Crystal, System, Functional, Remark, "rms width of the whole ESR spectrum from In, Ga and H hyperfine coupling [mT]", "Standard deviation of the full EPR spectrum due to In, Ga and H hyperfine splittings excluding the largest-contributing nucleus [mT]", Participation ratio (PR) of the spin density as a fraction of a roughly 170-atom cell
amorphous InGaZnO4 of low density (5.53 g/cm³), "O vacancy holding one H (charge 0; as H on metal; the missing O was bonded to 1 In and 2 Zn; nearest metals Zn at 1.3 Å, Zn at 2.1 Å, In at 2.1 Å, Ga at 3.1 Å and Zn at 3.7 Å)", HSE06 on r²SCAN geometries, not checked against measurements; a learned potential made the glass; it may ionize in a larger cell; this form is never the stable one in HSE06, 460.0, 31.1, 0.037
amorphous indium gallium zinc oxide with an atomic ratio of In:Ga:Zn = 1:4:1, "O vacancy (charge +1; the missing O was bonded to 1 Ga and 2 Zn; nearest metals Zn at 1.6 Å, Ga at 2.0 Å, Zn at 2.2 Å, Ga at 3.2 Å and In at 3.6 Å)", LAK on r²SCAN geometries, not checked against measurements; a learned potential made the glass; this form is never the stable one in HSE06, 34.2, 9.1, 0.048